Computed values

Within r2SCAN meta-GGA, Sc2ZrN3 (Immm) is found to have a Sc-3d N(E$_{F}$) per eV per Sc atom of 0.26, a Zr-4d N(E$_{F}$) per eV per Zr atom of 0.41 and a N-2p N(E$_{F}$) per eV per N atom of 0.067. monoclinic Mn$_{2}$NiPt$_{8}$ (C2/m) was studied in r2SCAN meta-GGA, where its Mn-3d N(E$_{F}$) per eV per Mn atom equals 0.22, its Ni-3d N(E$_{F}$) per eV per Ni atom equals 1.16 and its Pt-5d N(E$_{F}$) per eV per Pt atom equals 0.80. Within r²SCAN+U, rhombohedral TlMn$_{3}$(CO$_{3}$)$_{4}$ (R32) is found to have a Tl-6s N(E$_{F}$) per eV per Tl atom of 0.058, a Tl-6p N(E$_{F}$) per eV per Tl atom of 0.001, a Mn-3d N(E$_{F}$) per eV per Mn atom of 0.12, a C-2p N(E$_{F}$) per eV per C atom of 0.003 and an O-2p N(E$_{F}$) per eV per O atom of 0.042. CuFeO (P4/nmm) was studied in r2SCAN meta-GGA, where its Cu-3d N(E$_{F}$) per eV per Cu atom equals 0.026, its Fe-3d N(E$_{F}$) per eV per Fe atom equals 0.21 and its O-2p N(E$_{F}$) per eV per O atom equals 0.021. Within r2SCAN meta-GGA, tetragonal BaZnIn$_{3}$ (I4mm) is found to have a Ba-5d N(E$_{F}$) per eV per Ba atom of 0.40, a Zn-3d N(E$_{F}$) per eV per Zn atom of 0.009, an In-5s N(E$_{F}$) per eV per In atom of 0.058 and an In-5p N(E$_{F}$) per eV per In atom of 0.37. Within r2SCAN meta-GGA, tetragonal Ca$_{2}$Mg$_{5}$Zn$_{2}$Al (P4/mbm) is found to have a Ca-3d N(E$_{F}$) per eV per Ca atom of 0.66, a Zn-3d N(E$_{F}$) per eV per Zn atom of 0.005 and an Al-3p N(E$_{F}$) per eV per Al atom of 0.60. epsilon1-Cu$_{3}$Ge (Pmmn) was studied in r2SCAN meta-GGA, where its Cu-3d N(E$_{F}$) per eV per Cu atom equals 0.10, its Ge-4s N(E$_{F}$) per eV per Ge atom equals 0.058 and its Ge-4p N(E$_{F}$) per eV per Ge atom equals 0.45. Within r2SCAN meta-GGA, monoclinic La$_{2}$W$_{2}$C$_{3}$ (C2/m) is found to have a La-5d N(E$_{F}$) per eV per La atom of 0.31, a La-4f N(E$_{F}$) per eV per La atom of 0.076, a W-5d N(E$_{F}$) per eV per W atom of 0.50 and a C-2p N(E$_{F}$) per eV per C atom of 0.11. Within r2SCAN meta-GGA, Mg6Ir2Zn (P42/mnm) is found to have an Ir-5d N(E$_{F}$) per eV per Ir atom of 0.39 and a Zn-3d N(E$_{F}$) per eV per Zn atom of 0.003. Within r2SCAN meta-GGA, monoclinic Cu$_{5}$Sn$_{2}$S$_{7}$ (Cc) is found to have a Cu-3d N(E$_{F}$) per eV per Cu atom of 0.51, a Sn-5s N(E$_{F}$) per eV per Sn atom of 0.007, a Sn-5p N(E$_{F}$) per eV per Sn atom of 0.042 and a S-3p N(E$_{F}$) per eV per S atom of 0.36. layered perovskite Sr$_{2}$RuO$_{4}$ (I4/mmm) was studied in r2SCAN meta-GGA, where its Sr-4d N(E$_{F}$) per eV per Sr atom equals 0.030, its Ru-4d N(E$_{F}$) per eV per Ru atom equals 1.00 and its O-2p N(E$_{F}$) per eV per O atom equals 0.11. Within r²SCAN+rVV10, tetragonal LaPtBi$_{2}$ (P4/nmm) is found to have a La-5d N(E$_{F}$) per eV per La atom of 0.67, a La-4f N(E$_{F}$) per eV per La atom of 0.14, a Pt-5d N(E$_{F}$) per eV per Pt atom of 0.61, a Bi-6s N(E$_{F}$) per eV per Bi atom of 0.024 and a Bi-6p N(E$_{F}$) per eV per Bi atom of 0.63. Within r²SCAN+rVV10, tetragonal Y$_{4}$PTe$_{3}$ (I4/mmm) is found to have an Y-4d N(E$_{F}$) per eV per Y atom of 0.66, a P-3p N(E$_{F}$) per eV per P atom of 0.061, a Te-5s N(E$_{F}$) per eV per Te atom of 0.006 and a Te-5p N(E$_{F}$) per eV per Te atom of 0.059. Within r2SCAN meta-GGA, monoclinic Ca$_{2}$Cu$_{3}$Si (Cm) is found to have a Ca-3d N(E$_{F}$) per eV per Ca atom of 0.41, a Cu-3d N(E$_{F}$) per eV per Cu atom of 0.099 and a Si-3p N(E$_{F}$) per eV per Si atom of 0.63. Within r2SCAN meta-GGA, Mg₂Pd₄AuTe (R3̄m) is found to have a Pd-4d N(E$_{F}$) per eV per Pd atom of 0.19, an Au-5d N(E$_{F}$) per eV per Au atom of 0.057, a Te-5s N(E$_{F}$) per eV per Te atom of 0.060 and a Te-5p N(E$_{F}$) per eV per Te atom of 0.35. orthorhombic ZnIn$_{14}$Ga (Cmmm) was studied in r2SCAN meta-GGA, where its Zn-3d N(E$_{F}$) per eV per Zn atom equals 0.007, its In-5s N(E$_{F}$) per eV per In atom equals 0.14, its In-5p N(E$_{F}$) per eV per In atom equals 0.31, its Ga-4s N(E$_{F}$) per eV per Ga atom equals 0.14 and its Ga-4p N(E$_{F}$) per eV per Ga atom equals 0.34. Ta8NbMo2 (C2/m) was studied in r2SCAN meta-GGA, where its Ta-5d N(E$_{F}$) per eV per Ta atom equals 0.86, its Nb-4d N(E$_{F}$) per eV per Nb atom equals 1.11 and its Mo-4d N(E$_{F}$) per eV per Mo atom equals 0.59. Within r2SCAN meta-GGA, Sr2ScO4 (I4/mmm) is found to have a Sr-4d N(E$_{F}$) per eV per Sr atom of 0.064, a Sc-3d N(E$_{F}$) per eV per Sc atom of 0.020 and an O-2p N(E$_{F}$) per eV per O atom of 0.97. Within r2SCAN meta-GGA, hexagonal Ta$_{4}$AuC$_{2}$P (P-6m2) is found to have a Ta-5d N(E$_{F}$) per eV per Ta atom of 0.52, an Au-5d N(E$_{F}$) per eV per Au atom of 0.17, a C-2p N(E$_{F}$) per eV per C atom of 0.093 and a P-3p N(E$_{F}$) per eV per P atom of 0.12. monoclinic ordered IrSn$_{0.25}$Si$_{0.75}$ (Pm) was studied in r2SCAN meta-GGA, where its Ir-5d N(E$_{F}$) per eV per Ir atom equals 0.56, its Sn-5s N(E$_{F}$) per eV per Sn atom equals 0.072, its Sn-5p N(E$_{F}$) per eV per Sn atom equals 0.35 and its Si-3p N(E$_{F}$) per eV per Si atom equals 0.26. Within r2SCAN meta-GGA, tetragonal Li$_{3}$Pt$_{2}$As (I4$_{1}$/amd) is found to have a Pt-5d N(E$_{F}$) per eV per Pt atom of 0.16, an As-4s N(E$_{F}$) per eV per As atom of 0.020 and an As-4p N(E$_{F}$) per eV per As atom of 0.53. Within r2SCAN meta-GGA, monoclinic Ba$_{5}$AgAu (P2$_{1}$/m) is found to have a Ba-5d N(E$_{F}$) per eV per Ba atom of 0.96, an Ag-4d N(E$_{F}$) per eV per Ag atom of 0.027 and an Au-5d N(E$_{F}$) per eV per Au atom of 0.036. monoclinic Na$_{2}$CeHfSe$_{4}$ (P2/m) was studied in r²SCAN+rVV10, where its Ce-5d N(E$_{F}$) per eV per Ce atom equals 0.57, its Ce-4f N(E$_{F}$) per eV per Ce atom equals 0.65, its Hf-5d N(E$_{F}$) per eV per Hf atom equals 1.55 and its Se-4p N(E$_{F}$) per eV per Se atom equals 0.079. Within r²SCAN+rVV10, rhombohedral La$_{8}$Sb$_{3}$Te$_{4}$Se (R-3m) is found to have a La-5d N(E$_{F}$) per eV per La atom of 0.67, a La-4f N(E$_{F}$) per eV per La atom of 0.13, a Sb-5s N(E$_{F}$) per eV per Sb atom of 0.002, a Sb-5p N(E$_{F}$) per eV per Sb atom of 0.078, a Te-5s N(E$_{F}$) per eV per Te atom of 0.003 and a Te-5p N(E$_{F}$) per eV per Te atom of 0.067.